Calculated properties

| Compound | Case | Method | Remark | Result |
|---|---|---|---|---|
| clean monoclinic ZrO2(-111) surface | O atom (bonded to C; 2.9 Å above the adsorbate-free surface's top heavy atom; one of 2 alike) of intact adsorbed W(CO)6, surface coverage 0.75 nm⁻² | r²SCAN ΔSCF on r²SCAN+rVV10 geometries | its lab check passed, but had no case like this | O 1s binding energy (referenced to the vacuum level of the adsorbate-free surface, calibrated to one measured line) 538.12 eV; O 1s core-level shift with respect to the substrate line 2.97 eV; O 1s BE shift from the substrate line (initial-state part only) 2.20 eV; final-state component of the O 1s CLS (referenced to the substrate line) 0.77 eV |
| amorphous SiO2 with a surface Si-CH3 density of 4.1 nm⁻² | surface O atom (bonded to 2 Si; 4.0 Å below the adsorbate-free surface's top heavy atom) beside reacted Hf(OiPr)4 (split into C9H21HfO3 (on O) and C3H7O (on Si)), surface coverage 0.34 nm⁻² | PBEsol ΔSCF on r²SCAN+rVV10 geometries | its lab check passed, but had no case like this; one small patch, and a learned potential made the glass; other products may be lower | O 1s binding energy (referenced to the vacuum level of the adsorbate-free surface, calibrated to one measured line) 537.38 eV; O 1s core-level shift with respect to the substrate line 0.08 eV |
| amorphous Al2O3 between TiN(001) electrodes with 5.2 more O per nm² | O atom (bonded to 3 Al at 1.87 to 1.93 Å and 1 Ti at 2.20 Å; bonded to the added Al; 2.1 Å into the amorphous Al2O3 from the electrode's outer plane) at Al on N's site (2.1 Å into the amorphous Al2O3 from the electrode's outer plane) in a stack | r²SCAN ΔSCF | atoms' shifts narrowly missed their lab check; one small model of the interface; the stack has a lower, rebuilt form; includes a wider rearrangement of the stack; atoms move off their sites; the oxide's binding energies are probably too high | O 1s XPS peak position in binding energy (E_F = 0, calibrated to one measured peak) 531.97 eV |
| hydroxylated β-Ga2O3(010), with 5.8 terminal OH and 5.8 bridging OH per nm² | O atom (in CH4GaO; bonded to H and Ga, and to Ga of the surface; accepting an H bond from O) of the adsorbed product of the step O-GaMe2* + H2O → O-GaMe(OH)* + CH4 (earlier: GaMe3 binds at O-H and loses Me as CH4), coverage 0.73 per nm² | r²SCAN ΔSCF on r²SCAN+rVV10 geometries | its lab check passed, but had no case like this; the product may have lower forms | O 1s binding energy (referenced to the vacuum level of the adsorbate-free surface, calibrated to one measured line) 537.29 eV; O 1s core-level shift with respect to the substrate line 1.55 eV; O 1s BE shift from the substrate line (initial-state part only) 0.64 eV; final-state component of the O 1s CLS (referenced to the substrate line) 0.91 eV |
| clean TiN(100) slab | O atom (bonded to W, and to Ti of the surface) of intact adsorbed WOCl4, surface coverage 0.86 nm⁻² | RPBE ΔSCF on r²SCAN+rVV10 geometries | its lab check passed, but had no case like this | O 1s core-level binding energy (CLBE, Fermi-level reference, aligned to one measured peak) 530.17 eV |
| clean Si(111) 2×2, adatom/rest-atom reconstructed | O atom (bonded to C, and to Si of the surface; accepting an H bond from O) of intact adsorbed acetylacetone (enol), surface coverage 0.65 nm⁻² | PBEsol ΔSCF on r²SCAN+rVV10 geometries | the real surface's full reconstruction is left out; at best metastable, as a reacted form is lower | O 1s binding energy (referenced to the vacuum level of the adsorbate-free surface, calibrated to one measured line) 536.83 eV |
| bare Pt(111) | O atom (in CO; bonded to C) of the adsorbed product of the step W(CO)6 → W(CO)5* + CO*, coverage 0.94 per nm² | PBEsol ΔSCF on r²SCAN+rVV10 geometries | its lab check passed, but had no case like this; the program warned about the relaxation's electronic state; the product may have lower forms | O 1s core-level binding energy (CLBE, Fermi-level reference, aligned to one measured peak) 530.43 eV |
| hydroxyl-covered m-HfO2(-111) with terminal OH at 2.3/nm², bridging OH at 2.3/nm² and H2O at 2.3/nm² | O atom (bonded to H and C; accepting an H bond from O, donating 2 H bonds to O) of intact adsorbed acetylacetone (enol), surface coverage 0.76 nm⁻² | r²SCAN ΔSCF on r²SCAN+rVV10 geometries | its lab check passed, but had no case like this; at best metastable, as a reacted form is lower | O 1s binding energy (referenced to the vacuum level of the adsorbate-free surface, calibrated to one measured line) 539.18 eV; O 1s core-level shift with respect to the substrate line 4.44 eV; O 1s BE shift from the substrate line (initial-state part only) 3.11 eV; final-state component of the O 1s CLS (referenced to the substrate line) 1.33 eV |
| bare (110)-oriented surface of rutile-structured TiO2 | surface O atom (bonded to 2 Ti, and to Ti of the adsorbate; level with the adsorbate-free surface's top heavy atom; one of 2 alike) beside the adsorbed product of the step TiCl4 → TiCl3* + Cl*, surface coverage 0.87 nm⁻² | HSE06 ΔSCF on r²SCAN+rVV10 geometries | its lab check passed, but had no case like this; the product may have lower forms | O 1s binding energy (referenced to the vacuum level of the adsorbate-free surface, calibrated to one measured line) 536.04 eV; O 1s core-level shift with respect to the substrate line -0.10 eV |
| adsorbate-free (100) surface of Si0.5Ge0.5 with p(2×2)-ordered tilted dimers | O atom (in OH; bonded to H, and to Si and Ge of the surface) of reacted H2O2 (split into OH (on Ge and Si) and OH (on Si)), surface coverage 0.82 nm⁻² | r²SCAN ΔSCF on r²SCAN+rVV10 geometries | one random arrangement of the alloy; other products may be lower | O 1s binding energy (referenced to the vacuum level of the adsorbate-free surface, calibrated to one measured line) 538.12 eV |
| pristine Ir(111) | O atom (bonded to C and Ir; one of 3 alike) of intact adsorbed Ir(acac)3, surface coverage 0.63 nm⁻² | RPBE ΔSCF on r²SCAN+rVV10 geometries | its lab check passed, but had no case like this; a charge-transfer final state, so the main line may lie higher | O 1s core-level binding energy (CLBE, Fermi-level reference, aligned to one measured peak) 531.88 eV |
| fluorinated wurtzite ZnO(10-10), with 11.9 F per nm² | O atom (bonded to H and C; donating an H bond to O) of intact adsorbed hexafluoroacetylacetone (enol), coverage 0.75 per nm² | PBEsol ΔSCF on r²SCAN+rVV10 geometries | its lab check passed, but had no case like this; the surface is metastable, as it has a lower form; at best metastable, as a reacted form is lower; a bond of the surface opens; less sure, as electrons probably drifted into a level that the hole pulls down | O 1s binding energy (referenced to the vacuum level of the adsorbate-free surface, calibrated to one measured line) 540.66 eV; O 1s core-level shift with respect to the substrate line 3.47 eV |
| pristine W(110) | O atom (bonded to C, and to 2 W of the surface) of intact adsorbed butanal, surface coverage 0.88 nm⁻² | r²SCAN ΔSCF on r²SCAN+rVV10 geometries | its lab check passed, but had no case like this | O 1s core-level binding energy (CLBE, Fermi-level reference, aligned to one measured peak) 531.44 eV |
| Ru(0001) with a quarter monolayer of atomic oxygen adsorbed at hcp hollows in a (2×2) arrangement | surface O atom (bonded to 3 Ru, and to Al of the adsorbate; 0.1 Å above the adsorbate-free surface's top heavy atom) beside intact adsorbed AlMeCl2, surface coverage 0.99 nm⁻² | r²SCAN ΔSCF on r²SCAN+rVV10 geometries | its lab check passed, but had no case like this | O 1s core-level binding energy (CLBE, Fermi-level reference, aligned to one measured peak) 530.79 eV |
| clean amorphous Al2O3 | O atom (in C2H3O2; bonded to C, and to Al of the surface) of reacted acetic acid (split into C2H3O2 (on Al) and H (on O)), surface coverage 0.90 nm⁻² | PBEsol ΔSCF on r²SCAN+rVV10 geometries | one small patch, and a learned potential made the glass; other products may be lower | O 1s binding energy (referenced to the vacuum level of the adsorbate-free surface, calibrated to one measured line) 538.07 eV; O 1s core-level shift with respect to the substrate line 1.18 eV |
| clean Cu2O(111) slab | O atom (bonded to H and C, and to Cu of the surface; donating an H bond to O) of intact adsorbed EtOH, surface coverage 0.81 nm⁻² | PBEsol ΔSCF on r²SCAN+rVV10 geometries | its lab check passed, but had no case like this; another termination may be more stable; the surface is metastable, as it has a lower form; includes a rearrangement of the slab | O 1s binding energy (referenced to the vacuum level of the adsorbate-free surface, calibrated to one measured line) 538.74 eV; O 1s core-level shift with respect to the substrate line 2.73 eV |
| pristine Al(111) | O atom (in C6H5CoO; bonded to C) of the adsorbed product of the step CoCp(CO)2 → Co(C5H5)(CO)* + CO*, surface coverage 0.91 nm⁻² | r²SCAN ΔSCF on r²SCAN+rVV10 geometries | its lab check passed, but had no case like this; the product may have lower forms | O 1s core-level binding energy (CLBE, Fermi-level reference, aligned to one measured peak) 532.42 eV |
| hydroxylated rutile SnO2(110), with 4.7 terminal OH and 4.7 bridging OH per nm² | surface O atom (bonded to Sn, and to W of the adsorbate; 0.1 Å above the adsorbate-free surface's top heavy atom) beside the adsorbed product of the step O-H* + WF6 → O-WF5* + HF, coverage 0.78 per nm² | r²SCAN ΔSCF on r²SCAN+rVV10 geometries | its lab check passed, but had no case like this; the product may have lower forms | O 1s binding energy (referenced to the vacuum level of the adsorbate-free surface, calibrated to one measured line) 536.92 eV; O 1s core-level shift with respect to the substrate line 0.92 eV; O 1s BE shift from the substrate line (initial-state part only) 0.63 eV; final-state component of the O 1s CLS (referenced to the substrate line) 0.29 eV |
| TiN(001)/amorphous ZrO2/TiN(001) with an excess of 5.2 O atoms nm⁻² | added O atom (bonded to 6 Ti at 2.19 to 2.21 Å; 4.3 Å into the electrode from the electrode's outer plane) at O on N's site (4.3 Å into the electrode from the electrode's outer plane) in a stack | r²SCAN ΔSCF | atoms' shifts narrowly missed their lab check; one small model of the interface | O 1s XPS peak position in binding energy (E_F = 0, calibrated to one measured peak) 531.58 eV |
| TiN(001)/a-HfO2/TiN(001) stack | O atom (bonded to 3 Hf at 1.99 to 2.31 Å; 2.7 Å from the defect's centre; 4.0 Å into the amorphous HfO2 from the electrode's outer plane) at interstitial O (1.9 Å into the amorphous HfO2 from the electrode's outer plane) in a stack | r²SCAN ΔSCF | atoms' shifts narrowly missed their lab check; one small model of the interface; the stack has a lower, rebuilt form; includes a wider rearrangement of the stack; atoms move off their sites; the oxide's binding energies are probably too high | O 1s XPS peak position in binding energy (E_F = 0, calibrated to one measured peak) 530.69 eV |
| amorphous InGaZnO4 with 6.9 OH per nm² | surface O atom (bonded to H and Ga, and to Hf of the adsorbate; donating an H bond to O; 1.4 Å below the adsorbate-free surface's top heavy atom) beside the adsorbed product of the step O-Hf(NMe2)3* + H2O → O-Hf(NMe2)2(OH)* + HNMe2 (earlier: Hf(NMe2)4 binds at O-H and loses NMe2 as HNMe2), coverage 0.86 per nm² | r²SCAN ΔSCF on r²SCAN+rVV10 geometries | its lab check passed, but had no case like this; one small patch, and a learned potential made the glass; the surface is metastable, as it has a lower form; the product may have lower forms | O 1s binding energy (referenced to the vacuum level of the adsorbate-free surface, calibrated to one measured line) 536.05 eV; O 1s core-level shift with respect to the substrate line 1.50 eV; O 1s BE shift from the substrate line (initial-state part only) 0.42 eV; final-state component of the O 1s CLS (referenced to the substrate line) 1.08 eV |
| clean bixbyite In2O3(111) surface | O atom (bonded to C, and to In of the surface) of intact adsorbed acetic acid, surface coverage 0.56 nm⁻² | PBEsol ΔSCF on r²SCAN+rVV10 geometries | at best metastable, as a reacted form is lower | O 1s binding energy (referenced to the vacuum level of the adsorbate-free surface, calibrated to one measured line) 535.35 eV; O 1s core-level shift with respect to the substrate line 0.24 eV |
| bare RuAl(110) | O atom (bonded to C; O-C 1.15 Å; one of 2 alike) of intact adsorbed dicobalt hexacarbonyl tert-butylacetylene, coverage 1.00 per nm² | r²SCAN ΔSCF on r²SCAN+rVV10 geometries | its lab check passed, but had no case like this; partly dissociated, with a bond stretched by over 18%; at best metastable, as a reacted form is lower; a charge-transfer final state, so the main line may lie higher | O 1s core-level binding energy (CLBE, Fermi-level reference, aligned to one measured peak) 532.19 eV |
| bare diamond(100), with symmetric dimers (2×1) | O atom (in C2H5O; bonded to C, and to C of the surface) of reacted EtOH (split into C2H5O (on C) and H (on C)), surface coverage 0.99 nm⁻² | r²SCAN ΔSCF on r²SCAN+rVV10 geometries | other products may be lower | O 1s binding energy (referenced to the vacuum level of the adsorbate-free surface, calibrated to one measured line) 537.89 eV |